Calculated properties

Formula; Symmetry; Case; Theory; Remark; Specific surface energy [J/m^2]
Na₂BaSiSe₄(1 0 0); I4̄2m, tetragonal; 11.1 Å thick; PET-OMat-S+D3(BJ) (machine-learned potential); -; 0.44
ZrRhAs(0 1 0); Pnma, orthorhombic; 7.8 Å thick; hybrid DFT (HSE06); doubtful: it includes the strain energy of another functional's geometry; 2.14
V₂MnPd₈(0 0 1); C2/m, monoclinic; 11.7 Å thick; DFT (LDA); doubtful: it includes the strain energy of another functional's geometry; 2.56
HfTiN; P3m1; (11-20) surface, 12.4 Å film; hybrid DFT (HSE06); doubtful: it includes the strain energy of another functional's geometry; 2.31